Computed values

Task: estimate the HISS result for Fe on Ga's site near the interface of amorphous Al2O3 on amorphous InGa3Zn2O8 (0.4 Å into the amorphous InGa3Zn2O8 from interface 1, at a site bonded to 4 O) (remark: one site in one model; the glass itself may hold the carrier).
Answer: trap energy ET − EV for the 0/-1 transition, with respect to the a-InGa3Zn2O8 valence band 3.50 eV

Task: estimate the HISS result for interstitial-type O defect near the boundary of non-crystalline HfO2 on non-crystalline InGa3Zn2O8 (5.9 Å into the amorphous InGa3Zn2O8 from interface 1, bonded to 1 Ga + 1 O + 1 Zn at charge 0, bonded to 3 Ga at charge -2) (remark: one site in one model; includes a wider rearrangement of the stack; not converged with the cell's size; its depth differs with its charge; the same calculation in HSE06 missed its lab check).
Answer: trap energy ET − EV for the 0/-2 transition, with respect to the a-InGa3Zn2O8 valence band 2.31 eV